Calculated properties

Q: What does DFT-r2SCAN give for an H atom (neighbours In at 1.80 Å (which has 4 O), In at 1.99 Å (5 O); nearest O at 2.65 and 2.69 Å) at an O vacancy holding two H (charge 0; as two H on metals; the missing O was bonded to 2 In, 1 Ga and 1 Zn; nearest metals Zn at 2.1 Å, Ga at 2.1 Å, In at 2.2 Å, In at 2.3 Å and In at 3.4 Å) in amorphous phase of In-Ga-Zn-O with 5:1:3 cation stoichiometry (remark: such values missed their lab check, which had only other elements; a learned potential made the glass)?
A: The ²H quadrupolar coupling constant (C_Q) is 0.075 MHz and the electric field gradient asymmetry parameter is 0.07.

Task: estimate the r²SCAN molecular dynamics result for the recoil ejection of Hf from the surface of m-HfO$_{2}$(-111) bearing 2.3 nm⁻² terminal and 2.3 nm⁻² bridging OH, then with Br substituted for OH at 0.8 nm⁻² (outward normal kick, Hf site with 6 Hf-O and 1 Hf-Br bonds to the surface, 2.12 Å down from the uppermost atom, 1.31 nm² surface cell at 0 K) (remark: not checked against measurements).
Answer: residual outward E$_{trans}$ of escaped HfBrO(OH) (est., E$_{recoil}$ = 22.12 eV) 1.02 eV, residual outward E$_{trans}$ of escaped HfBrO(OH) (est., E$_{recoil}$ = 24.59 eV) 4.02 eV and residual outward E$_{trans}$ of escaped HfBrO(OH) (est., E$_{recoil}$ = 35.02 eV) 11.27 eV

Q: What does r²SCAN+rVV10 on rev-vdW-DF2 geometries give for an ordered monolayer of the thiol C12H10S (R-SH → RS* + ½ H2, R = biphenyl-4-yl) on clean Ta(110) (remark: not checked against measurements; a small difference, which magnifies errors)?
A: The differential reaction energy per molecule from 4.35 to 5.21 molecules/nm² (negative = favorable) is -2.3 eV.

Q: What does DD-PBE0 on HSE06 geometries give for Si on Al's site next to Zr on Al's site in wurtzite AlN in P63mc (charge +1, spin 1/2, about C1 symmetry, nucleus: Al with 4 N at 1.86 to 1.89 Å, 3.14 Å from the atom with the most spin) (remark: the isotropic part lacks core polarization)?
A: The a$_{iso}$(²⁷Al) is 15.4 MHz and the ²⁷Al anisotropic hyperfine constant b (A∥ = a + 2b) is 1.54 MHz.

Task: estimate the r²SCAN+rVV10 result for a free-standing (001) slab of monoclinic (P21/c) Hf$_{0.5}$Zr$_{0.5}$O$_{2}$ with 6 cation layers (Hf and Zr in alternate planes, 2×1 cell, bare, doped with 1 Si for Hf per 53 Å² cell, dopants in the second cation layer at the face with the lower vacuum level before doping) (remark: not checked against measurements).
Answer: layer-resolved mean bond-vector change on doping, cation layer 1 from the higher-E$_{vac}$ face of the pristine film 0.03 Å, layer-resolved mean bond-vector change on doping, cation layer 2 from the higher-E$_{vac}$ face of the pristine film 0.05 Å, layer-resolved mean bond-vector change on doping, cation layer 3 from the higher-E$_{vac}$ face of the pristine film 0.09 Å, layer-resolved mean bond-vector change on doping, cation layer 4 from the higher-E$_{vac}$ face of the pristine film 0.20 Å, layer-resolved mean bond-vector change on doping, cation layer 5 from the higher-E$_{vac}$ face of the pristine film 0.36 Å and layer-resolved mean bond-vector change on doping, cation layer 6 from the higher-E$_{vac}$ face of the pristine film 0.33 Å

Q: What does DFT-r2SCAN give for O bound to the C vacancy in zirconium(IV) carbide in Fm-3m (remark: not checked against measurements)?
A: The base-10 logarithm of the number of vacancies per host atom needed to bind half of the oxygen atoms at 100 °C is -59.8, the base-10 logarithm of the number of vacancies per host atom needed to bind half of the oxygen atoms at 400 °C is -32.6 and the base-10 logarithm of the number of vacancies per host atom needed to bind half of the oxygen atoms at 800 °C is -20.1.

Task: estimate the LAK on r²SCAN geometries result for a Ga atom (bonded to 5 O at 1.82 to 2.12 Å) in In-Ga-O in the amorphous phase (In:Ga at. ratio 3:1) (defect-free, melt-quenched sample 7) (remark: such values missed their lab check; a learned potential made the glass).
Answer: ⁷¹Ga C_Q 21.6 MHz

Task: estimate the rev-vdW-DF2 result for SiMe3Cl adsorbed on bare Ni(100) (coverage 1.04 per nm², intact) (remark: at best metastable, as a reacted form is lower in r2SCAN+rVV10).
Answer: d$_{min}$(Cl_ads-Ni_surf) 2.36 Å

Task: estimate the r²SCAN on HSE06 geometries result for an Al–Mg defect pair (AlGa–MgGa) in monoclinic gallia (charge +1, spin 1, on the Ga site with 6 O at a mean 2.00 Å and the Ga site with 6 O at a mean 2.00 Å, about C1 symmetry, nucleus: Ga with 4 O at 1.81 to 1.92 Å, 1.92 Å from the atom with the most spin) (remark: the isotropic part lacks core polarization; in a test radical the isotropic part was over 25% off the all-electron value).
Answer: gallium-69 contact hyperfine constant -40.0 MHz and dipolar hyperfine coupling T(⁶⁹Ga) (A∥ = A$_{iso}$ + 2T) 0.98 MHz

Task: estimate the DFT-r2SCAN result for Mg substituting for Ru at the RuAl(110)/Ti-terminated TiN(111) coincidence interface (solute coverage 1 atom per 1.64 nm², 13:21 coincidence cell, 11.3° rotation, TiN strained 1.7% and -1.2%) (remark: not checked against measurements; an idealized interface, with no sites tried inside the TiN; the conductor would break within itself first).
Answer: energy to move a solute from a substitutional site in bulk RuAl to the RuAl fracture surface (negative if bound) -1.53 eV

Task: estimate the optB88-vdW//rev-vdW-DF2 result for H$_{2}$* → 2 H* on the (111) facet of NiSi$_{2}$, Si-terminated and precovered with 15.6 Si per nm² (surface cell area 1.15 nm²) (remark: not checked against measurements).
Answer: reaction energy with each species adsorbed separately -0.28 eV

Task: estimate the RPBE//r²SCAN+rVV10 result for the etch step NF3(g) → 3 F (each on 3 Ti) + N (on 3 Ti) (NF3 breaking its N-F bond) on bare Ti-terminated TiN(111) (0.93 nm² surface cell) (remark: not checked against measurements; its electronic state is in doubt; r2SCAN+rVV10's magnetism here may be an artefact).
Answer: reaction energy from the separated reactants to the product -14.74 eV

Q: What does binary-encounter-Bethe (BEB) theory on G0W0 levels//ωB97X-D3(BJ) give for gaseous AlCl(OH2) (name: aquachloroaluminium) (remark: not checked against measurements)?
A: The Maxwellian-averaged ionization rate coefficient at an electron temperature of 2 eV is 6.6e-16 m³/s, the Maxwellian-averaged ionization rate coefficient at an electron temperature of 3 eV is 4e-15 m³/s, the Maxwellian-averaged ionization rate coefficient at an electron temperature of 5 eV is 2e-14 m³/s and the Maxwellian-averaged ionization rate coefficient at an electron temperature of 10 eV is 8.6e-14 m³/s.

Q: What does DFT-r2SCAN give for a Zn atom (bonded to 4 O; 3.67 Å from the defect) at an O vacancy with one H 2.5 Å away (charge -1; as H on metal; the missing O was bonded to 2 In, 1 Ga and 1 Zn; the metals nearest to the vacant site are In at 1.8 Å, In at 1.9 Å, Ga at 2.3 Å, Zn at 2.5 Å and Zn at 3.7 Å) in amorphous phase of In-Ga-Zn-O with 1:3:2 cation stoichiometry (remark: such values missed their lab check; a learned potential made the glass; metals trap two of the electrons, and in HSE06 such forms are almost never as stable as charge +1)?
A: The zinc-67 quadrupolar coupling C_Q is 21.5 MHz and the electric field gradient asymmetry parameter is 0.79.

Task: estimate the r²SCAN with half a core hole result for an O atom (neighbours Ga at 1.85 Å (which has 4 O), In at 2.10 Å (5 O), In at 2.16 Å (5 O)) in In-Ga-O in the amorphous phase (In:Ga at. ratio 1:2) (defect-free, melt-quenched sample 5, broadened by 1 eV, energy scale aligned to the experimental peak of ZnO) (remark: not checked against measurements; a learned potential made the glass).
Answer: σ$_{peak}$ (O K-edge absorption, 1st of 4 peaks) 1.15 Mb, O K-edge XAS peak cross-section (peak 2 of 4) 1.09 Mb, σ$_{abs}$ at the 3rd of 4 O K-edge peaks 0.82 Mb and O K-edge absorption cross section at the 4th of 4 peaks 0.44 Mb

Q: What does HSE06 on r²SCAN+rVV10 geometries give for polar orthorhombic (Pca21) Hf0.5Zr0.5O2 with Ho on 6.25% of the cation sites and compensating vacancies on 1.56% of the O sites (stress-free, one quasi-random Hf15Zr15Ho2O63 cell, uniform polarization reversal through the tetragonal structure) (remark: not checked against measurements)?
A: The activation barrier for ferroelectric switching is 45.2 meV per formula unit.

Q: What does binary-encounter-Bethe (BEB) theory on G0W0 levels//ωB97X-D3(BJ) give for gaseous SiH2(nBu) (name: butyldihydridosilicon) (remark: not checked against measurements)?
A: The electron energy at the peak of the ionisation cross section is 67 eV.

Task: estimate the rev-vdW-DF2 result for a 2-atom Zn cluster on bare GaN(10-10) (unreacted with the surface) (remark: the same calculation in r2SCAN+rVV10 missed its lab check).
Answer: flat-lying to heaped or upright conversion energy 0.39 eV

Task: estimate the harmonic transition-state theory on RPBE//rev-vdW-DF2 result for the reaction AlH(N(CH3)2)* → Al(N(CH3)2)* + H* on Al/Cu-terminated η2-CuAl(001) (axes b < c < a).
Answer: log10 of the forward rate coefficient in s⁻¹ at 200 °C 4.8, log10 of the forward rate coefficient in s⁻¹ at 300 °C 6.2, log10 of the forward rate coefficient in s⁻¹ at 400 °C 7.3 and 300 °C reverse rate constant per site at unit coverages, log10(k/s⁻¹) 8.6

Q: What does r²SCAN on HSE06 geometries give for an Al–Cl defect pair (AlSi–ClC) in 4H-carborundum in P6$_{3}$mc (4H polytype, charge +1, spin 1/2, on the hexagonal site of C and the hexagonal site of Si, about Cs symmetry, nucleus: Si with 4 C at 1.89 to 1.91 Å and 1 Si at 2.64 Å, 2.64 Å from the atom with the most spin)?
A: The net unpaired spin inside the atomic Voronoi polyhedron is 0.051 electrons.

Task: estimate the r²SCAN+rVV10//rev-vdW-DF2 result for solid Fe(C16H28P)2 (C16H28P has SMILES CCCc1[p-]c(CCC)c(CCC)c1CCC) (molecular crystal, space group P21/c, 4 formula units per primitive cell, an ordered model of a disordered crystal) (remark: the same calculation in rev-vdW-DF2 missed its lab check on differences between like compounds).
Answer: E$_{sub}$ (no ZPE or thermal corrections) 184.7 kJ/mol and estimated sublimation enthalpy ΔH$_{sub}$ at 298 K (static ΔE$_{sub}$ − 2RT) 179.7 kJ/mol

Task: estimate the DFT-r2SCAN result for an O atom (bonded to 2 In, 1 Ga and 1 Zn; to 2 In and 1 Zn without the defect; 2.53 Å from the defect) at interstitial H (charge -1; as H on metal; nearest metals Zn at 1.6 Å, In at 1.9 Å, Ga at 2.8 Å, In at 2.9 Å and Ga at 3.0 Å) in amorphous phase of In-Ga-Zn-O with 4:1:1 cation stoichiometry (remark: such values missed their lab check; a learned potential made the glass; usually not the lowest form at this charge; includes a lasting rearrangement of the glass).
Answer: C_Q (e²qQ/h) of ¹⁷O -1.86 MHz and electric field gradient asymmetry parameter 0.34

Q: What does DFT-HSE06 give for a Cd-on-In substitution (CdIn) in c-indium sesquioxide (charge 0, spin 1/2, on the In site with 6 O at a mean 2.19 Å, about C2 symmetry, nucleus: In with 6 O at 2.14 to 2.23 Å, 4.33 Å from the atom with the most spin, mean of 2 alike)?
A: The net unpaired spin inside the atomic Voronoi polyhedron is -0.002 electrons, the s-orbital spin population in the atom's PAW sphere is -0.001 electrons and the p-orbital spin population in the atom's PAW sphere is -0.001 electrons.

Task: estimate the TASK on r²SCAN geometries result for a 3C-SiC crystal (F-43m) with 1.5×10²¹ manganese atoms per cubic centimeter incorporated on 3.12% of its carbon sites (periodic neutral dopants, r2SCAN lattice of the undoped material, dopant site symmetry m, SOC not included) (remark: not checked against measurements; another form is close in energy, and other methods may prefer it).
Answer: ΔE$_{V}$ on doping (host-core aligned) -0.183 eV, unfolded spectral weight of the valence band maximum 61 %, atom-projected weight of Mn at the valence band edge E$_{V}$ 18 %, exchange splitting of the valence band maximum (minority minus majority spin) -0.277 eV, doping-induced conduction band edge shift (aligned at the host cores) 0.240 eV and unfolded spectral weight of the conduction band minimum 66 %